Q: What does WC give for triclinic NbTaGeSe (#1)?
A: The energy of mixing from Nb2GeSe and Ta2GeSe in the Imm2 structure is -0.919 meV/atom.